[DFT-PBEsol] Ge2Sb2Te5 (Cm), (010) facet, 12.0 Å thick: surface formation energy = 0.2 J m⁻²